{"compound": "tetragonal (P42/nmc) Hf0.5Zr0.5O2 with B on 12.5% of the cation sites and compensating vacancies on 3.12% of the O sites", "system": "stress-free, one quasi-random Hf14Zr14B4O62 cell", "method": "r2SCAN+rVV10", "remark": "the tetragonal cell is distorted, and is tetragonal only on average; the cell is held, and may deform if free", "mean Z* of B [e]": 2.89, "mean Z* of Hf [e]": 5.15, "mean Z* of Zr [e]": 5.25, "mean Z* of O [e]": -2.54}
{"compound": "P21/c ZrO₂ with 12.5% of the cations replaced by B, charge-balanced by O vacancies at 3.12% site concentration", "system": "stress-free, one quasi-random Zr28B4O62 cell", "method": "r2SCAN+rVV10", "mean Z* of B [e]": 2.59, "mean Z* of Zr [e]": 5.20, "mean Z* of O [e]": -2.52}
{"compound": "B-doped polar orthorhombic ZrO₂ (Pca2₁) with B on 6.25% of cation sites and charge-compensating vacancies on 1.56% of O sites", "system": "stress-free, one quasi-random Zr30B2O63 cell", "method": "r2SCAN+rVV10", "mean Z* of B [e]": 2.51, "mean Z* of Zr [e]": 5.32, "mean Z* of O [e]": -2.61}